First-principles data

| Compound | Case | Functional | Remark | Result |
|---|---|---|---|---|
| bare Cu(111) slab | reaction pyrrole → C4H4N* + H* (by C-H scission), in-plane cell area 0.88 nm², pressure of the gas 10 Pa | transition-state theory on rev-vdW-DF2//r2SCAN+rVV10 | this method missed its lab check on sticking probabilities; assumes that the H is carried off; with estimated vibrations | log10 of the site-normalized net reaction rate in s⁻¹ at 150 °C, with competing channels neglected -7.2; log10 of the site-normalized net reaction rate in s⁻¹ at 250 °C, with competing channels neglected -5.7; log10 of the site-normalized net reaction rate in s⁻¹ at 350 °C, with competing channels neglected -4.6; log10 of the site-normalized net reaction rate in s⁻¹ at 450 °C, with competing channels neglected -3.7 |
| monoclinic ZrO2 (P21/c) | at its own relaxed lattice constants | LDA | - | mean static dielectric constant at fixed strain 19.5; ε_min^S (static, smallest principal value) 15.9; intermediate principal static κ at fixed strain 20.3; highest principal static relative permittivity at constant strain 22.3 |
| the reaction Al(CH3)3F* + MoO2F* → Al(CH3)2F* + MoO2(CH3)F* on Mo(110) | - | RPBE//rev-vdW-DF2 | this method puts whole depositions too far uphill; a pose with a barely broken bond is lower | reaction energy with each species adsorbed separately -0.42 eV |
| perovskite SrHfO3 with 2 Ca for Sr in 8 formula units | one quasi-random cell, stress-free, space group P21/m | r2SCAN+rVV10 | not checked against measurements | mean Ca–X distance (X = bonded atom) 2.524 angstrom; minimum bond length around Ca 2.397 angstrom; ECN of Ca 6.7; largest Ca displacement magnitude u_max from ideal positions 0.25 angstrom; mean Sr–X distance (X = bonded atom) 2.646 angstrom; minimum bond length around Sr 2.474 angstrom |